First-principles data

La2Pt4GaAl3 (space group P-4m2) | mBEEF | DOS near EF (about ±0.2 eV): 0.727 states/eV per atom
Ti3PbO (space group No. 63) | SevenNet-0 (machine-learned potential) (remark: doubtful: it relaxed to a cell whose proportions differ from the given one's by over 8%) | formation energy: -1.07 eV/atom
Hf2Pt2S3Se5 (space group No. 156), under uniaxial strain of -1% in the [1-100] direction | HSE06+D3 | theoretical VBM–CBM gap: 0.80 eV
Pb2HfSnO6 (space group No. 123) | SevenNet-l3i5 (machine-learned potential) | formation energy: -1.96 eV/atom